Q: What does HSEsol give for double perovskite UNiSr2O6 (remark: the magnetic order is undecided)?
A: The net magnetization is 0.00 Bohr magnetons per atom.

Q: What does r2SCAN give for Bi5Sc6Te in P-62m?
A: The bulk modulus B is 63 GPa.